Calculated properties

Crystal; Symmetry; Method; Result
LiC3O3N3H3Cl; No. 160; r2SCAN+rVV10; "hole eff. mass (ab plane) 4.4 m_0; c-axis hole effective mass 34 m_0"
BaIn2Se4; No. 70; r2SCAN+rVV10; "c-axis hole effective mass 1.0 m_0; a-axis hole effective mass 1.1 m_0; hole mass along the b-axis 2.9 m_0"
RbIn5Br6; No. 12; r2SCAN+rVV10; "effective hole mass 8° away from the [101] direction 0.40 m_0; effective hole mass 8° away from the [10−1] direction 0.51 m_0; hole mass along the b-axis 0.75 m_0"
K3Al2(AsO4)3; No. 33; r²SCAN; c-axis hole effective mass 25 m_0
FeGeSbO6; No. 102; r2SCAN+U; "hole eff. mass (ab plane) 1.5 m_0; c-axis hole effective mass 2.1 m_0"
CsZnGaAs2; No. 12; r2SCAN+rVV10; "hole mass along the b-axis 0.21 m_0; m_h* (4° from a) 3.9 m_0; hole effective mass m_h* at 4° from the (001) normal 12 m_0"
Ba4NiO6; R-3c; r2SCAN+U; "hole eff. mass (ab plane) 2.9 m_0; c-axis hole effective mass 0.97 m_0"
CaCdUF8; I-4m2; r2SCAN+U; hole eff. mass (ab plane) 18 m_0
Ba2AlO3F; No. 129; r²SCAN; hole eff. mass (ab plane) 0.97 m_0
Rb2Pu3O8(SeO3)2; No. 2; r²SCAN; "effective hole mass 15° away from the [111] direction 3.7 m_0; effective hole mass m_h parallel to [1−1−1] 8.2 m_0"
CoAl2Cl8; No. 15; r2SCAN+U+rVV10; "hole effective mass m_h* at 7° from the (001) normal 4.2 m_0; hole mass along the b-axis 6.5 m_0; m_h* (7° from a) 11 m_0"
Cs3AgHg2Cl8; P-3m1; r2SCAN+rVV10; "hole eff. mass (ab plane) 1.8 m_0; c-axis hole effective mass 13 m_0"
AgBiCl4; C2/c; r2SCAN+rVV10; "m_h* (7° from a) 6.3 m_0; hole mass along the b-axis 15 m_0; hole effective mass m_h* at 7° from the (001) normal 16 m_0"
Cs2TlCl3; No. 167; r2SCAN+rVV10; "hole eff. mass (ab plane) 0.93 m_0; c-axis hole effective mass 0.64 m_0"
AgRuF5; No. 15; r²SCAN; "hole mass along the b-axis 3.7 m_0; hole effective mass m_h* at 15° from the (001) normal 27 m_0"
Ba3PbV4O14; No. 2; r²SCAN; "hole effective mass at 4° from the b axis 6.9 m_0; hole mass 4° off the bc-plane normal 32 m_0"
ordered Rb0.5K0.5I; No. 166; r2SCAN+rVV10; "hole eff. mass (ab plane) 2.4 m_0; c-axis hole effective mass 2.4 m_0"
Ba2UO2N2; No. 139; r²SCAN; hole eff. mass (ab plane) 0.33 m_0
BaMnH2Cl8; C2/m; r2SCAN+U+rVV10; "hole mass along the b-axis 0.95 m_0; a-axis hole effective mass 7.3 m_0"
Li2HgRhF8; No. 65; r²SCAN; "hole mass along the b-axis 3.8 m_0; c-axis hole effective mass 6.2 m_0; a-axis hole effective mass 28 m_0"
LaGa2AlS6; No. 15; r²SCAN; "hole mass 9° off the bc-plane normal 0.63 m_0; hole mass along the b-axis 1.5 m_0; hole mass 9° off the c-axis 2.9 m_0"
Cs2CrSe2S; C2/c; r2SCAN+rVV10; "effective hole mass 18° away from the [10−1] direction 1.1 m_0; hole mass along the b-axis 7.6 m_0; effective hole mass 16° away from the [101] direction 8.8 m_0"
Rb2CuAlP2; No. 72; r2SCAN+rVV10; "c-axis hole effective mass 0.40 m_0; a-axis hole effective mass 0.46 m_0; hole mass along the b-axis 19 m_0"
K4UO2(PO4)2; No. 137; r²SCAN; hole eff. mass (ab plane) 11 m_0